Simulation summary

Formula; Symmetry; Functional; k²_max (thickness-shear mode) [%]; Maximum e_31,f of a clamped film [C/m2]; max. energy harvesting FoM [GPa]
Zn2InPN4; Pmn21; r²SCAN; 3.9; 0.89; 7.8
CuInSiSe4; I-4; r²SCAN+rVV10 and r²SCAN; 1.9; 0.29; 0.93
GaCrMoO6 (gallium chromium molybdenum oxide); P42nm; r²SCAN+U and HSE06; 1.0; 0.59; 1.5
CsAlF4 (cesium aluminum fluoride); P-62m; r²SCAN; 0.3; 0.08; 0.11
B3 BeS; -; r²SCAN; 1.0; 0.24; 0.9
LN-type ZnTiO3; -; r²SCAN; 18.6; 3.00; 24.0
intermetallic YNbPt2Sn2; Pmn21; r²SCAN; 0.2; 0.13; 0.09
MgSnAsP; Cc; r²SCAN+rVV10 and r²SCAN; 0.4; 0.15; 0.2